Computed values

PBEsol predicts that Hf2ZrVMn2Si4 (space group Cm) has a longitudinal acoustic velocity (polycrystalline average) of 6.090 km s⁻¹, a S-wave velocity of the polycrystalline material of 3.413 km s⁻¹ and an elastic Debye temperature θ_D of 458.8 K. PBEsol+DMFT predicts that BaNb7O9 (space group P4/mmm) has a max. long-lived d moment (PM state) of 0.098 Bohr magnetons and a largest unscreened (instantaneous) d-shell local moment of 1.578 Bohr magnetons.